{"compound": "rock-salt cadmium oxide(001) surface", "system": "t_film = 4.7 Å", "method": "AM05", "EA [eV]": 4.83}
{"compound": "ordered MoSe0.5Te1.5", "system": "2D sheet", "method": "DFT-LDA", "remark": "doubtful: the k-points may have missed a band edge, or a crossing of bands", "EA [eV]": 4.59}
{"compound": "hexagonal diamond tin(0001) surface", "system": "H-terminated 11.6 Å slab", "method": "r²SCAN+D3(BJ)", "EA [eV]": 4.62}
{"compound": "bismuth telluride", "space_group": "R-3m", "system": "2D sheet, 1-layer-thick film", "method": "r²SCAN+rVV10", "EA [eV]": 4.25, "expt.": "Bi2Te3 (R-3m): electron affinity = 5.2 eV"}
{"compound": "ordered Hg0.5Zn0.5S(11-20) surface", "space_group": "R3m", "system": "t_film = 5.9 Å", "method": "GGA-PBEsol", "EA [eV]": 4.29}
{"compound": "tetragonal platinum(II) sulfide(101) surface", "system": "t_film = 15.3 Å", "method": "PBE0@PBE", "EA [eV]": 4.59}
{"compound": "GeCrTe3", "space_group": "R-3", "system": "2D sheet, 1-layer-thick film", "method": "DFT-LDA", "EA [eV]": 4.87}
{"compound": "In2GaAs3", "space_group": "P3m1", "system": "(11-20) surface, 4.2 Å film", "method": "PBE+D3(BJ)", "EA [eV]": 3.44}